Calculated properties

With ωB97M-V/SMD//B3LYP-D4, we obtain for Si–Si bond rupture in aqueous medium with F⁻ as the etching species (silicon represented by the cluster SiH₂(SiH₃)–SiH₃) (6 additional explicit H₂O, etchant at 1 mol L⁻¹, associative reaction path) (remark: this method missed its lab check) an electronic energy of the product complex relative to the separated reactants of -83.7 kJ/mol.

With ωB97M-V/SMD//B3LYP-D4, we obtain for the aqueous cleavage of the Si-Si bond of Si(OH)3-SiH(SiH3)2 (a cluster model of silicon) by water (3 further explicit waters, in pure water, associative path) (remark: this method missed its lab check) an electronic energy of the product complex relative to the separated reactants of -136.5 kJ/mol.